formula  system  theory  force pulling the TiO back (at 170.93 fs) [eV/Å]
initially bare TiN(100), then modified (N replaced by 2 O: 1.4 per nm²)  recoil ejection of TiO from the surface, kick along the outward normal to the group TiO as a whole, which has 4 Ti-N and 1 Ti-O bonds to the surface and whose Ti lies 1.65 Å below the highest atom, 0.71 nm² cell at 0 K, one trajectory after a recoil of 7.51 eV  r2SCAN molecular dynamics  0.26